First-principles data

| formula | case | method | remark | ΔE$_{bulk}$ of the parent phase relative to the m-phase (P21/c) [meV per cation] |
|---|---|---|---|---|
| isolated slab with 8 metal-atom layers built from bulk P42/nmc ZrO$_2$ in the (110) orientation | indexed with a = 3.6 Å, b = 3.6 Å, c = 5.2 Å, no adsorbates | one-shot HSE06 on r2SCAN+rVV10 orbitals and geometries | not checked against measurements | 96.6 |
| slab model of the orthorhombic Pca21 Hf$_{0.5}$Zr$_{0.5}$O$_2$ (111) surface (free-standing, 2 cation layers) | c-axis polarization, plane-by-plane Hf/Zr alternation, 1×2 surface supercell, 1 extra O²⁻ on the positive surface and as many missing from the negative surface per 91 Å² | HSE06 on r2SCAN+rVV10 geometries | not checked against measurements | 66.5 |
| isolated slab with 5 metal-atom layers built from bulk P42/nmc HfO$_2$ in the (101) orientation | Miller indices referred to a 3.6 × 3.6 × 5.2 Å cell, NH substituted for O, 4 per 45 Å² surface cell on each side | r2SCAN+rVV10 | not checked against measurements | 127.8 |